Q: What does PBE0-D3(BJ)//ωB97X-D3(BJ) give for dissociative electron ionisation of an isolated MoCl3(NH2) molecule into MoCl2(NH2)⁺, atomic chlorine and 2 outgoing electrons (remark: not checked against measurements)?
A: The 0 K thermochemical limit for the reaction is 11.63 eV.

Q: What does RPBE give for a lone Mo ad-atom on Fe(100)?
A: The place-exchange energy with a surface atom is -0.642 eV.

Task: estimate the HSE06 result for missing oxygen atom in amorphous In-Zn oxide with an In-to-Zn atomic ratio of 1:1 (O site with 2 In + 1 Zn neighbours, averaged over 3 sites, E_F = CBM, ½O2 reference) (remark: a learned potential made the glass; not checked against measurements; some of its traps are shallow in r2SCAN, and may ionise in a larger cell).
Answer: defect formation energy, q = 0 2.94 eV

Task: estimate the r2SCAN+rVV10 with HSE06 band edges result for a hydrogen-for-tellurium substitution in 2H-molybdenum(IV) telluride (dopant-favourable growth limit, (Δμ_H, Δμ_Te) = (-0.71, -0.35) eV with respect to the elements) (remark: not checked against measurements).
Answer: defect formation energy of the +1 charge state for E_F at the valence band edge 2.08 eV, defect formation energy of the 0 charge state for E_F at the valence band edge 2.54 eV, defect formation energy of the -1 charge state for E_F at the valence band edge 3.40 eV and formation energy with the Fermi level at midgap 2.54 eV

Task: estimate the HSE06 on r2SCAN geometries result for a Ga atom (bonded to 5 O at 1.89 to 1.99 Å) in amorphous InGaZnO4 (defect-free, quenched sample 7) (remark: such values missed their lab check; a learned potential made the glass).
Answer: ⁷¹Ga quadrupole coupling C_Q (eQV_zz/h) -15.1 MHz

Q: What does PBE0-D3(BJ)//ωB97X-D3(BJ) give for the gas-phase dissociative ionization e⁻ + P(OEt) → P + OEt⁺ (rearranged) + 2 e⁻ (remark: not checked against measurements)?
A: The 0 K thermochemical limit for the reaction is 9.62 eV.

Task: estimate the scalar-relativistic MP2 result for a pair of neutral B and Nb atoms in vacuum (lowest state found, referenced to the free atoms) (remark: not checked against measurements).
Answer: interatomic potential at 0.9 Å 56.87 eV, interatomic potential at 1 Å 33.75 eV, interatomic potential at 1.1 Å 19.39 eV, interatomic potential at 1.2 Å 10.50 eV, interatomic potential at 1.3 Å 4.535 eV and interatomic potential at 1.4 Å 0.858 eV

Q: What does PBEsol (partly with r2SCAN force constants) + T-matrix and Boltzmann transport give for Au on Sn's site in rutile SnO2 (P42/mnm) (charge +1, no free-carrier scattering, 1e20 defects/cm³, 300 K, relaxation-time approximation) (remark: the same calculation in r2SCAN missed its lab check on dopants that give free carriers; the defect's scattering is probably a little low)?
A: The upper cutoff frequency for 50% of the cumulative phonon thermal conductivity is 2.7 THz and the phonon mean-free-path threshold below which 50% of heat conduction occurs is 62 nm.

Task: estimate the r2SCAN+rVV10//rev-vdW-DF2 result for *MoO2Cl2 → *MoO2Cl + *Cl on NH*-precovered Mo(110), 10.7 NH* nm⁻² (1.12 nm² of surface per periodic cell) (remark: the same calculation in rev-vdW-DF2 missed its lab check on clean surfaces' barriers; the layer rearranges into a higher form than its reference, and a lower one may exist; only an estimate, as no saddle converged).
Answer: barrier height from the adsorbed reactant to the transition state 0.87 eV, E_TS − E(gas-phase reactant) -2.30 eV and difference in gas-referenced transition-state energy between the covered and clean surfaces (covered − clean) 2.75 eV

Task: estimate the r2SCAN result for Ir at an Ta site in a-Ta50N32O18 (average over sites) (remark: not checked against measurements; a learned potential made the glass).
Answer: substitution energy with bulk Ir and bulk Ta as reference states 1.50 eV

Q: What does r2SCAN-D4//ωB97X-D3(BJ) give for the gas-phase dissociative ionization e⁻ + PdH(acac) → Pd(acac)⁺ + H + 2 e⁻ (acac: acetylacetonato) (remark: not checked against measurements)?
A: The 0 K thermochemical limit for the reaction is 9.62 eV.

Task: estimate the r2SCAN result for an extra Cu atom in amorphous Ge2As3Se5 (charge +2, mean over cells' lowest sites) (remark: a learned potential made the glass; the guest binds to a flaw of the glass in some cells; charge or spin leaves the guest in some cells).
Answer: q_Bader(Cu) 0.43 e and total magnetization 1 μB

Q: What does HSE06 on r2SCAN geometries give for a Ga atom (bonded to 4 O; 3.26 Å from the defect) at interstitial H (charge -1; as a hydroxyl; nearest metals Ga at 2.4 Å, Ga at 2.5 Å, Ga at 2.9 Å, In at 3.1 Å and Ga at 3.3 Å) in amorphous In-Ga-Zn oxide (In:Ga:Zn = 1:4:1) (remark: such values missed their lab check; a learned potential made the glass; metals trap two of the electrons, and in HSE06 such forms are almost never as stable as charge +1)?
A: The ⁷¹Ga quadrupole coupling C_Q (eQV_zz/h) is -11.8 MHz.

Q: What does r2SCAN on r2SCAN+rVV10 geometries give for an N atom (in C6H18HfMgN3O; bonded to 2 C, Hf and Mg) of the adsorbed product of the step Mg-O-H* + Hf(NMe2)4 → Mg-O-Hf(NMe2)3* + HNMe2 (earlier: MgCp2 binds at O-H and loses Cp as CpH, then H2O replaces the grafted group's Cp with OH, releasing CpH) on SiO2(101) (α-cristobalite, single SiOH: 4.9 nm⁻²) (at a coverage of 0.61/nm²) (remark: the product may have lower forms)?
A: The Bader charge on N in the ground state is -1.36 e, the N Bader charge (core-hole state, incl. hole charge) is -1.24 e and the screening electrons gained by the adsorbate with the core hole (Bader count, which overstates charge transfer) is 0.06.

Task: estimate the RPBE result for Si2H6 adsorbed on bare θ-TaN(0001), ending in Ta (coverage 1.12 per nm², intact) (remark: the same calculation in r2SCAN+rVV10 missed its lab check; partly dissociated, with a bond stretched by over 18%; the surface is metastable, as it has a lower form; at best metastable, as a reacted form is lower in r2SCAN+rVV10).
Answer: adsorbate binding energy E_b (more negative = stronger binding) -4.33 eV

Q: What does r2SCAN+rVV10 give for CHF3 on a Si(100)-(2×1) slab whose dimers each hold one NH2 and one H, with all NH2 on the same side of the row (associative (non-dissociative) adsorption at 0.85 nm⁻²)?
A: The Bader charge on the adsorbate (net, positive for electron loss) is -0.03 e and the change in vacuum level on adsorption is 0.24 eV.